DFT results

- potassium manganese oxide (K2MnO4) [Pnma]: r2SCAN meta-GGA (remark: the magnetic order is undecided) magnetic moment 0.14 μB per atom
- ordered HgTe0.25S0.75 [Pmn2_1]: r2SCAN+rVV10 magnetic moment 0.00 μB per atom
- BaNpO4(OH)·H2O [P-1]: r2SCAN+rVV10 magnetic moment 0.00 μB per atom
- Ag3SbO4 [P4_122]: r2SCAN meta-GGA magnetic moment 0.00 μB per atom
- TmAgMo2O8 [P4/nnc]: HSE06 hybrid DFT (remark: 4f moments left out) magnetic moment 0.00 μB per atom
- Cu24PtTi3Mo4Se32 [Cm]: r2SCAN meta-GGA (remark: the magnetic order is undecided) magnetic moment 0.03 μB per atom
- zirconium tantalum carbide (Zr3Ta2C5) [R-3m]: r2SCAN+rVV10 magnetic moment 0.00 μB per atom
- Sc2CoSn6 intermetallic [Cmmm]: r2SCAN+rVV10 magnetic moment 0.00 μB per atom
- titanium tin selenide (TiSnSe3) [Pnma]: HSE06+D3 magnetic moment 0.00 μB per atom
- BaSn2O5 [Cmce]: HSE06 hybrid DFT magnetic moment 0.00 μB per atom
- MnGe3S8F48 [C2/m]: r2SCAN+rVV10 (remark: the magnetic order is undecided) magnetic moment 0.05 μB per atom
- Mg32WPt16Sn15 intermetallic [Fmm2]: r2SCAN meta-GGA magnetic moment 0.06 μB per atom
- vanadium telluride (V5Te8) [C2/m]: r2SCAN meta-GGA magnetic moment 0.71 μB per atom
- SrNi3 intermetallic [R-3m]: r2SCAN meta-GGA magnetic moment 0.27 μB per atom
- lithium palladium gold oxide (LiPdAu2O4) [P4_2/mmc]: r2SCAN meta-GGA magnetic moment 0.00 μB per atom
- Hf2Cu2Ga3 [Cmmm]: r2SCAN meta-GGA magnetic moment 0.00 μB per atom